Simulation summary

Task: estimate the PET-OMAD-S (machine-learned potential) result for Zr3Sc5Pb8 in Cm, monoclinic.
Answer: Voigt–Reuss–Hill shear modulus 22.54 GPa, E_VRH 61.29 GPa, highest Γ-point phonon frequency of the simulation cell 201.5 1/cm, Voigt-Reuss-Hill Poisson ratio ν_VRH 0.359, aggregate compressional wave velocity VP 3.338 km/s and transverse elastic wave velocity in the polycrystal 1.564 km/s

Task: estimate the r2SCAN result for FeRu3Ga2 in Amm2, orthorhombic.
Answer: calculated density 10.32 g/cc, mean nearest-neighbour (NN) spacing 2.565 Å, average bond length from Fe to its 10 closest atoms 2.658 Å and average bond length from Ru to its 10 closest atoms 2.665 Å

Q: What does r2SCAN give for a (001) slab of Ta2Cr in I4/mmm, tetragonal (4.8 Å film)?
A: The mean nearest-neighbour (NN) spacing is 2.598 Å, the separation of the film's two opposite outermost atomic planes is 2.738 Å and the shortest nearest-neighbor distance is 2.598 Å.

Task: estimate the PBEsol result for IrRh4Al5 in P4/mmm.
Answer: cell volume per atom 13 Å³ per atom